BaCoMnOS2 (space group P2_1/m) / HSE06 hybrid DFT / magnetization M: 0.00 μ_B/atom
Mo5P3S2 (space group P-6m2) / GGA-PBE / magnetization M: 0.00 μ_B/atom
Br9Cs5Nb2S4 (space group Immm) / r2SCAN+rVV10 / magnetization M: 0.00 μ_B/atom
FeNiO5P (space group Pnma) / r2SCAN meta-GGA / magnetization M: 0.00 μ_B/atom
Ba4CoO5 (space group Cmcm) / r2SCAN meta-GGA / magnetization M: 0.00 μ_B/atom
Cs2AgP (space group Cmcm) / HSE06 hybrid DFT / magnetization M: 0.00 μ_B/atom
B2BaGeO6 (space group R-3) / GGA-PBE / magnetization M: 0.00 μ_B/atom
FeKN2 (space group C2/c) / r2SCAN meta-GGA / magnetization M: 0.00 μ_B/atom
Li2SrMgF6 (space group P1) / HSE06 hybrid DFT / magnetization M: 0.00 μ_B/atom
monoclinic MoO2 (space group P21/c) / r2SCAN+rVV10 / magnetization M: 0.00 μ_B/atom
EuNi2Sb2 (space group I4/mmm) / GGA-PBE / magnetization M: 0.00 μ_B/atom
InLiS2 (space group Pm) / r2SCAN meta-GGA / magnetization M: 0.00 μ_B/atom